Simulation summary

## interstitial H near the interface of amorphous Al2O3 on ZnO(11-20), 1.8 Å into the amorphous Al2O3 from interface 1, bonded to 1 O at charge +1, bonded to 1 Al at charge -1
TASK results
remark: one site in one model; one charge is only metastable; not converged with the cell's size; the same calculation in HSE06 missed its lab check
transition level above valence band of ZnO (+1/0): 4.84 eV
transition level above valence band of ZnO (+1/-1): 2.73 eV